Computed values

HZO (HfZrO4) (I41/amd, tetragonal), (110) face, film 3.6 angstroms in thickness; DFT (PBEsol); ionization potential (IP): 5.90 eV